Computed values

Task: estimate the ωB97M-V without VV10//ωB97X-D3(BJ) result for gaseous ReO2F3 (name: trifluorodioxorhenium) (remark: not checked against measurements).
Answer: rotationally averaged electronic polarisability in the static limit 6.87 Å³

Task: estimate the ωB97M-V without VV10//ωB97X-D3(BJ) result for gaseous In(O2CH)3 (name: tris(formato)indium) (remark: not checked against measurements).
Answer: rotationally averaged electronic polarisability in the static limit 11.9 Å³

Task: estimate the ωB97M-V without VV10//ωB97X-D3(BJ) result for gaseous InCl2(NMe3) (name: dichloro(trimethylamine)indium) (remark: not checked against measurements).
Answer: rotationally averaged electronic polarisability in the static limit 17.6 Å³

Q: What does ωB97M-V without VV10//ωB97X-D3(BJ) give for gaseous TiF(NMe2) (name: (dimethylamido)fluorotitanium) (remark: not checked against measurements)?
A: The rotationally averaged electronic polarisability in the static limit is 13.4 Å³.

Task: estimate the ωB97M-V without VV10//ωB97X-D3(BJ) result for gaseous MoO2(OEt) (name: ethoxodioxomolybdenum) (remark: not checked against measurements).
Answer: rotationally averaged electronic polarisability in the static limit 11.1 Å³

Q: What does ωB97M-V without VV10//ωB97X-D3(BJ) give for gaseous CuH(acac) (name: (acetylacetonato)hydridocopper) (remark: not checked against measurements)?
A: The rotationally averaged electronic polarisability in the static limit is 15.1 Å³.

Task: estimate the ωB97M-V without VV10//ωB97X-D3(BJ) result for gaseous SiH(NEt2) (name: (diethylamido)hydridosilicon) (remark: not checked against measurements).
Answer: rotationally averaged electronic polarisability in the static limit 13.9 Å³

Q: What does ωB97M-V without VV10//ωB97X-D3(BJ) give for gaseous Si(nBu)Cl3 (name: butyltrichlorosilane) (remark: not checked against measurements)?
A: The rotationally averaged electronic polarisability in the static limit is 17.1 Å³.

Task: estimate the ωB97M-V without VV10//ωB97X-D3(BJ) result for gaseous SiCl2(OtBu) (name: (tert-butoxo)dichlorosilicon) (remark: not checked against measurements).
Answer: rotationally averaged electronic polarisability in the static limit 16.2 Å³

Task: estimate the ωB97M-V without VV10//ωB97X-D3(BJ) result for gaseous InF2Br (name: bromodifluoroindium) (remark: not checked against measurements).
Answer: rotationally averaged electronic polarisability in the static limit 7.88 Å³

Task: estimate the ωB97M-V without VV10//ωB97X-D3(BJ) result for gaseous GeF4(thf) (name: tetrafluoro(tetrahydrofuran)germanium) (remark: not checked against measurements).
Answer: rotationally averaged electronic polarisability in the static limit 11.6 Å³

Task: estimate the ωB97M-V without VV10//ωB97X-D3(BJ) result for gaseous FeO (name: iron monoxide) (remark: not checked against measurements).
Answer: rotationally averaged electronic polarisability in the static limit 5.92 Å³

Task: estimate the ωB97M-V without VV10//ωB97X-D3(BJ) result for gaseous SiMe2(OEt)2 (name: diethoxydimethylsilane) (remark: not checked against measurements).
Answer: rotationally averaged electronic polarisability in the static limit 15.9 Å³

Q: What does ωB97M-V without VV10//ωB97X-D3(BJ) give for gaseous ZrMe2 (name: dimethylzirconium) (remark: not checked against measurements; a ground state's spin is unsure)?
A: The rotationally averaged electronic polarisability in the static limit is 16.7 Å³.

Q: What does ωB97M-V without VV10//ωB97X-D3(BJ) give for gaseous CrCl4 (name: chromium tetrachloride) (remark: not checked against measurements)?
A: The rotationally averaged electronic polarisability in the static limit is 14.4 Å³.

Task: estimate the ωB97M-V without VV10//ωB97X-D3(BJ) result for gaseous TiF4(NMe3) (name: tetrafluoro(trimethylamine)titanium) (remark: not checked against measurements).
Answer: rotationally averaged electronic polarisability in the static limit 12.1 Å³

Task: estimate the ωB97M-V without VV10//ωB97X-D3(BJ) result for gaseous GaBr3(OMe2) (name: tribromo(dimethyl ether)gallium) (remark: not checked against measurements).
Answer: rotationally averaged electronic polarisability in the static limit 18.3 Å³

Task: estimate the ωB97M-V without VV10//ωB97X-D3(BJ) result for gaseous SbH(NHMe)2 (name: hydridobis(methylamido)antimony) (remark: not checked against measurements).
Answer: rotationally averaged electronic polarisability in the static limit 12.7 Å³

Q: What does ωB97M-V without VV10//ωB97X-D3(BJ) give for gaseous IF4 (name: iodine tetrafluoride) (remark: not checked against measurements)?
A: The rotationally averaged electronic polarisability in the static limit is 6.39 Å³.

Q: What does ωB97M-V without VV10//ωB97X-D3(BJ) give for gaseous SnH2(py) (name: dihydrido(pyridine)tin) (remark: not checked against measurements)?
A: The rotationally averaged electronic polarisability in the static limit is 17.5 Å³.

Task: estimate the ωB97M-V without VV10//ωB97X-D3(BJ) result for gaseous MoO2Cl(OH) (name: chloro(hydroxo)dioxomolybdenum) (remark: not checked against measurements).
Answer: rotationally averaged electronic polarisability in the static limit 9.17 Å³

Q: What does ωB97M-V without VV10//ωB97X-D3(BJ) give for gaseous InCl2(OH2) (name: aquadichloroindium) (remark: not checked against measurements)?
A: The rotationally averaged electronic polarisability in the static limit is 11.7 Å³.

Task: estimate the ωB97M-V without VV10//ωB97X-D3(BJ) result for gaseous Ta(O)H (name: hydridooxotantalum) (remark: not checked against measurements; a ground state's spin is unsure).
Answer: rotationally averaged electronic polarisability in the static limit 9.81 Å³

Q: What does ωB97M-V without VV10//ωB97X-D3(BJ) give for gaseous Zn(OSiMe3)2 (name: bis(trimethylsiloxo)zinc) (remark: not checked against measurements)?
A: The rotationally averaged electronic polarisability in the static limit is 22.5 Å³.

Q: What does ωB97M-V without VV10//ωB97X-D3(BJ) give for gaseous NbCl5 (name: niobium pentachloride) (remark: not checked against measurements)?
A: The rotationally averaged electronic polarisability in the static limit is 17.8 Å³.

Task: estimate the ωB97M-V without VV10//ωB97X-D3(BJ) result for gaseous Al(OEt)3 (name: triethoxoaluminium) (remark: not checked against measurements).
Answer: rotationally averaged electronic polarisability in the static limit 16.3 Å³

Task: estimate the ωB97M-V without VV10//ωB97X-D3(BJ) result for gaseous MoMeCl5 (name: pentachloro(methyl)molybdenum) (remark: not checked against measurements).
Answer: rotationally averaged electronic polarisability in the static limit 21.2 Å³

Task: estimate the ωB97M-V without VV10//ωB97X-D3(BJ) result for gaseous TaCl4 (name: tantalum tetrachloride) (remark: not checked against measurements).
Answer: rotationally averaged electronic polarisability in the static limit 14.7 Å³

Task: estimate the ωB97M-V without VV10//ωB97X-D3(BJ) result for gaseous Zr(NH2)2(NMe2) (name: diamido(dimethylamido)zirconium) (remark: not checked against measurements).
Answer: rotationally averaged electronic polarisability in the static limit 16.7 Å³

Task: estimate the ωB97M-V without VV10//ωB97X-D3(BJ) result for gaseous TiCpF (name: (cyclopentadienyl)fluorotitanium) (remark: not checked against measurements).
Answer: rotationally averaged electronic polarisability in the static limit 12.9 Å³

Task: estimate the ωB97M-V without VV10//ωB97X-D3(BJ) result for gaseous GeCl(NMe2)2 (name: chlorobis(dimethylamido)germanium) (remark: not checked against measurements).
Answer: rotationally averaged electronic polarisability in the static limit 18.3 Å³

Task: estimate the ωB97M-V without VV10//ωB97X-D3(BJ) result for gaseous SnF4(OMe2) (name: (dimethyl ether)tetrafluorotin) (remark: not checked against measurements).
Answer: rotationally averaged electronic polarisability in the static limit 9.64 Å³